First-principles data

Compound	Space group	Theory	Remark	Result
orthorhombic BaMg4Cu	Pmma	DFT-r2SCAN	-	average Bader charge of Ba 1.01 e; average Bader charge of Mg 0.67 e; average Bader charge of Cu -3.70 e
cubic YMgPtAu	F-43m	DFT-r2SCAN	-	spectral reflectance R(λ) at 450 nm 40 %; spectral reflectance R(λ) at 550 nm 58 %; spectral reflectance R(λ) at 633 nm 76 %; spectral reflectance R(λ) at 650 nm 78 %
trigonal Ta2Nb	P-3m1	DFT-r2SCAN	metallic, and in good metals electrons carry most of the heat	bulk-to-shear modulus ratio 3.36; longitudinal speed of sound 4.40 km/s; S-wave velocity VS 2.03 km/s; average elastic wave velocity vm 2.29 km/s; θD 260 K; amorphous limit of the lattice thermal conductivity 0.69 W m⁻¹ K⁻¹
8H-SiC	P63mc	DFT-r2SCAN	-	elastic stiffness constant C11 522 GPa; elastic stiffness constant C12 111 GPa; elastic stiffness constant C13 52.1 GPa; elastic stiffness constant C33 575 GPa; elastic stiffness constant C44 176 GPa